Calculated properties

WC gives Ba3Sr3La2In8 in I4/mmm a calculated band-gap energy of 0.00 eV. LDA predicts that Rb2LiIrH6(11-20) in P-3m1 (film 5.9 angstroms in thickness) has a CBM depth below vacuum of 1.10 eV. PBEsol gives neutral Au_In (site 2 of 2) in Pd15AuIn4 in P4/mmm (40-atom supercell, elemental reference states) a defect formation energy of 1.65 eV. QSGW gives Zn2Ta3NbN8 in R-3m a calculated band-gap energy of 0.97 eV. HSE12s predicts that the (10-10) surface of SrZn2 in P63/mmc (15.0 Å film) has a calculated band-gap energy of 0.00 eV. PBEsol gives neutral V_Hg in CdHgZn2Se4 in P1 (32-atom supercell, elemental reference states) a defect formation energy of 1.99 eV. mBEEF predicts that Ta4Si3 in I4/mmm has a density of states N(E) averaged over approximately E_F ± 0.4 eV of 0.510 states/eV per atom. LDA gives CsSrTeF in P4/nmm a formation enthalpy of -2.31 eV/atom. HSE06 predicts that Zn_In (site 1 of 4) in In2AlP2As in P3m1 (1/16 substitution) has a calculated largest spacing between adjacent energy levels near the Fermi level of 1.323 eV and a calculated highest occupied to lowest unoccupied eigenvalue gap of 0.000 eV. rVV10 gives neutral H_i in r-BN in R3m (cell size N_atoms = 50) a net spin magnetisation per cell of 0.983 μ_B and a maximum local spin moment of 0.046 μ_B. HSE06 predicts that Na3CrH6 in R-3 has a calculated largest spacing between adjacent energy levels near the Fermi level of 4.702 eV, a calculated highest occupied to lowest unoccupied eigenvalue gap of 4.702 eV and a maximum local spin moment of 2.352 μ_B. HSE06 gives Ba5SrS6 in C2/m a volume of 32.0 Å3/atom. PBEsol gives V3Se4(0 1 0) in C2/m (film 5.0 angstroms in thickness) (remark: not the ground state) a specific surface energy of 0.73 J/m^2. r²SCAN predicts that Ag_Ru in CrRuIr6 in P4/mmm (1/4 substitution) has a density of states N(E) averaged over approximately E_F ± 0.4 eV of 0.843 states/eV per atom, a spin polarisation in the vicinity of the Fermi level of 12.15 % and a maximum local spin moment of 2.560 μ_B. r2SCAN+rVV10 predicts that Hg3ZnS4(0 1 0) in Cm (film 10.1 angstroms in thickness) has a specific surface energy of 0.41 J/m^2. GAM gives SrMgZnCuSi2 in C2/m (remark: doubtful: it includes the strain energy of another functional's geometry) a formation enthalpy of 0.03 eV/atom.